The initial uptake of TaCl5 after the inhibitor (dimethylamino)trimethylsilane (100 Pa; a full layer wherever it stays) on bare Cu(111) surface relative to amorphous SiO2 with 4.1 OH nm⁻² (precursor at 10 Pa) was studied in transition-state theory on rev-vdW-DF2//r2SCAN+rVV10 (no better than guessing on published processes) (remark: this method missed its lab check on sticking probabilities; first steps on ideal surfaces, not a film's selectivity; one patch of a glass that a learned potential made; the limits are for a further step that takes 1 s or no time; the slab has a lower form; this approach missed its lab check on selectivity), where its lower limit of log10 of the uptake rate on Cu(111) over that on SiO2 (250 °C) equals 9.9 and its upper limit of log10 of the uptake rate on Cu(111) over that on SiO2 (250 °C) equals 15.0.